pristine In–O bond near the a-Al₂O₃/bixbyite In₂O₃(001) interface, 0.3 Å into the amorphous Al2O3 from interface 1, total charge 0, reaction: In-O + H2 → In-H + H-O by RPBE (remark: one path at one site in one model; the bonds that change differ from those named; the products have a lower arrangement; not checked against measurements) -> backward barrier 0.66 eV, energy of the final state relative to the initial state -0.47 eV
SiO₂ on pseudomorphic Si₀.₇₅Ge₀.₂₅(110) with the in-plane lattice constant of Si, Si dangling bond (backed by three Si, a centre of the Pb family) near the interface, 0.9 Å into the Si0.75Ge0.25 from interface 1, total charge 0, reaction: Si• + H2 → Si-H + H by RPBE (remark: one path at one site in one model; the released atom ends up bonded, not free; the products have a lower arrangement; the same calculation in HSE06 missed its lab check) -> backward barrier 0.54 eV
near-interface O vacancy in GeO₂/Ge(001), 0.6 Å into the amorphous GeO2 from interface 1, total charge +1, reaction: among the atoms of Ge-H-Ge, a step that breaks Ge-H and forms Ge-Ge and O-H by HISS (remark: one path at one site in one model; a more direct path may be much lower; an end point may not be fully relaxed; may include a change elsewhere in the stack; more than one step, with one saddle converged; the path dips below its end; the products have a lower arrangement; not checked against measurements) -> backward barrier 1.17 eV
Br-covered W(110) (3.5 Br atoms per nm² on the terrace), etch step *WBr + *Br → WBr2(g) (the W is an adatom, and takes Br from the terrace), surface unit cell of 1.13 nm² by RPBE//r2SCAN+rVV10 (remark: not checked against measurements; a higher saddle may lie on the way) -> reverse activation barrier relative to the adsorbed products 0.60 eV
Si(100)-(2×1) surface with every surface dimer terminated by one H per atom, etch step (*Si)2(*SiH)SiF + HF(g) + HF(g) → (*Si)2SiF2 + *SiH2 + HF(g) (HF breaking the Si-Si dimer bond, with a second HF as the proton's relay), surface unit cell of 1.18 nm² by r2SCAN+rVV10 (remark: this method missed its lab check on barriers; other bonds change too) -> reverse activation barrier relative to the adsorbed products 0.57 eV
near-interfacial V_O in model 2 of an amorphous SiO₂/InGaZnO₄ bilayer, both layers amorphous, 1.2 Å into the amorphous InGaZnO4 from interface 1, total charge +1, reaction: H in the O vacancy → the vacancy + H on a nearby anion by HISS (remark: one path at one site in one model; the products have a lower arrangement; not checked against measurements) -> backward barrier 0.77 eV, energy of the final state relative to the initial state 0.73 eV
otherwise clean (101̄0)-oriented AlN surface, reaction In(CH3)3(g) + NH2* → NH(In(CH3)2)* + CH4(g) (exchange with a surface group; the two bonds swap partners) at a surface Al atom, H bonded to a neighbouring N, A = 1.23 nm² per cell by ωB97M-V//r2SCAN+rVV10 (remark: not checked against measurements; other bonds change too; the reference surface relaxed to a lower form; the surface rearranged as it relaxed) -> E_a,rev (from adsorbed products) 1.41 eV
α-cristobalite SiO₂(101) slab terminated by 4.9 single Si–OH groups per nm² of surface, etch step (*O)3GeF + HF(g) + H2O(g) → (*O)2GeF2 + *OH + H2O(g) (HF breaking the Ge-O back bond, with H2O as the proton's relay; Ge in place of the reacting Si atom), 1.63 nm² supercell by r2SCAN+rVV10 (remark: this method missed its lab check on barriers; a barrierless path may exist; a higher saddle may lie on the way; a lower path may exist; the saddle covers only a later part of the step; the saddle covers only part of the step) -> E_a,rev (from adsorbed products) 0.11 eV
N dangling bond bonded to three Al in the Al₂O₃/Al₀.₂₅Ga₀.₇₅N(0001) interfacial region, 1.1 Å into the Al0.25Ga0.75N from interface 2, the N face, (000-1), of Al0.25Ga0.75N against Al2O3, total charge 0, reaction: N• + H2 → N-H + H by HISS (remark: one path at one site in one model; the H2 is bound to the site; the released atom ends up bonded, not free; a doubtful saddle; no saddle lies above both ends; not checked against measurements) -> backward barrier 0.75 eV
β-Si3N4(0001) with 6.0 NH2 and 6.0 NH per nm², reaction N-H* + N-SiH2Cl* → (N)2SiH2* + HCl (later ligand exchange; following N-H* + SiH2Cl2 → N-SiH2Cl* + HCl; the grafted Si is bonded to one NH of the surface), 1.50 nm² cell by r2SCAN+rVV10 (remark: this method missed its lab check on barriers; may be largely strain; other bonds change too) -> E_a,rev (from adsorbed products) 0.87 eV, overall activation energy, largest rise from any state to a later one, with desorption included 1.93 eV
near-interface oxygen vacancy in a-HfO₂/a-In₂O₃, 0.0 Å into the amorphous HfO2 from interface 1, total charge +2, reaction: H in the O vacancy + H on a nearby anion → the vacancy + H2 by r2SCAN meta-GGA (remark: one path at one site in one model; an end point may not be fully relaxed; may include a change elsewhere in the stack; not checked against measurements) -> backward barrier 0.22 eV
bare monoclinic HfO2(-111), etch step *HfCl + HCl(g) → *HfCl-Cl + H (on 1 O) (HCl splitting its H-Cl bond; once the site has reacted with 1 HCl), 1.31 nm² cell by r2SCAN+rVV10 (remark: not checked against measurements; a higher saddle may lie on the way; a lower path may exist; other bonds change too; the product isn't quite the equation's; the saddle covers only a later part of the step; the saddle covers only part of the step) -> barrier height for the reverse reaction 0.29 eV
Si2=N• dangling bond near the Si₃N₄/polar Al₀.₂₅Ga₀.₇₅N interfaces, 1.8 Å into the amorphous Si3N4 from interface 2, the N face, (000-1), of Al0.25Ga0.75N against Si3N4, total charge 0, reaction: among the atoms of N• + H2, a step that breaks N-H and N-H and forms N-Si, N-H and Si-H by RPBE (remark: one path at one site in one model; a more direct path may be much lower; the products have a lower arrangement; not checked against measurements) -> backward barrier 0.31 eV
unsaturated bond on a Ge atom bonded to three other Ge atoms, close to the interface of Al₂O₃ on Ge(001), 0.7 Å into the Ge from interface 1, the upper (001) face of Ge against Al2O3, total charge 0, reaction: Ge• + H2O → Ge-OH + H by HISS (remark: one path at one site in one model; the released atom ends up bonded, not free; not checked against measurements) -> backward barrier 0.80 eV
a Si dangling bond (backed by three Si) near the interface of HfO2/SiO2 on Si(001), 0.6 Å into the Si from interface 4, the lower (001) face of Si against SiO2, total charge 0, reaction: Si-H → bare Si + H on a nearby anion by HSE06 hybrid DFT (remark: one path at one site in one model; the products have a lower arrangement; this method missed its lab check) -> backward barrier 0.18 eV, energy of the final state relative to the initial state 2.04 eV
Si₂N₂O/Si(001) interface, Si dangling bond (backed by three Si, a centre of the Pb family) near the interface, 0.8 Å into the Si from interface 1, total charge +1, reaction: Si-H → bare Si + H in a nearby bond by HSE06 hybrid DFT (remark: one path at one site in one model; this method missed its lab check) -> backward barrier 0.87 eV
unsaturated bond on a Si atom bonded to three O atoms, close to the interface of SiO₂ on Si(001), 3.1 Å into the amorphous SiO2 from interface 1, total charge 0, reaction: Si• + H2 → Si-H + H by HISS (remark: one path at one site in one model; the products have a lower arrangement; the same calculation in HSE06 missed its lab check) -> backward barrier 0.29 eV, energy of the final state relative to the initial state 0.20 eV
near-interface regular In–O bond, a-Al₂O₃ on a-InGaZnO₄, 3.3 Å into the amorphous InGaZnO4 from interface 2, total charge 0, reaction: In-O + H2 → In-H + H-O by r2SCAN meta-GGA (remark: one path at one site in one model; may include a change elsewhere in the stack; the products have a lower arrangement; not checked against measurements) -> backward barrier 0.21 eV, energy of the final state relative to the initial state 0.80 eV
uncovered amorphous InGaZnO₄ surface, etch step *Zn + *OH + HF(g) → *Zn-F + H2O(g) (HF turning OH into H2O, with its F going to Zn; once the site has reacted with 1 HF), surface unit cell of 1.16 nm² by ωB97M-V//r2SCAN+rVV10 (remark: not checked against measurements; a barrierless path may exist; one patch of a glass that a learned potential made; other bonds change too; the saddle may be that of another motion) -> reverse activation barrier relative to the adsorbed products 1.41 eV, overall energy barrier, desorption included (largest energy rise from any state to any later state) 1.84 eV
bare wurtzite ZnO(10-10), etch step COF2(g) → COF (on 1 O and 1 Zn) + F (on 2 Zn) (COF2 breaking its C-F bond), 1.34 nm² cell by r2SCAN+rVV10 (remark: not checked against measurements; the path starts from an adduct; the saddle covers only a later part of the step; the saddle covers only part of the step) -> backward barrier 1.04 eV
O-covered Pt(111) (0.9 O atoms per nm² on the terrace), etch step *Pt + *O → PtO(g) (the Pt is an adatom, and takes O from the terrace), surface unit cell of 1.07 nm² by rev-vdW-DF2//r2SCAN+rVV10 (remark: not checked against measurements; its electronic state is in doubt; the product is barely a minimum) -> reverse activation barrier relative to the adsorbed products 0.05 eV
otherwise H-covered Ge(001)-2×1, reaction SiH3* + H* → SiH2* + H2(g) (elimination from an adsorbed fragment; the group's H leaves with the other site's H) at neighbouring atoms of two dimers in one row (Ge-SiH3 and Ge-H), 2.56 nm² cell by rev-vdW-DF2//r2SCAN+rVV10 (remark: not checked against measurements; may be too high, as the path was followed without spin; the path's product lies well above the lowest) -> E_a,rev (from adsorbed products) 0.41 eV
F-covered Ru(0001) (4.0 F atoms per nm² on the terrace), etch step *RuO2F + *F → RuO2F2(g) (the Ru is an adatom, and takes F from the terrace), surface unit cell of 1.01 nm² by rev-vdW-DF2//r2SCAN+rVV10 (remark: not checked against measurements; a higher saddle may lie on the way; a structure isn't fully relaxed; its electronic state is in doubt; the path was followed in a higher electronic state) -> reverse activation barrier relative to the adsorbed products 0.23 eV
unmodified (1̄11) face of monoclinic-phase ZrO₂, etch step *ZrBr + HBr(g) → *ZrBr-Br + H (on 1 O) (HBr splitting its H-Br bond; once the site has reacted with 1 HBr), surface unit cell of 1.33 nm² by r2SCAN+rVV10 (remark: not checked against measurements; a barrierless path may exist; a higher saddle may lie on the way; other bonds change too; the product isn't quite the equation's; the saddle covers only a later part of the step; the saddle covers only part of the step) -> barrier height for the reverse reaction 0.71 eV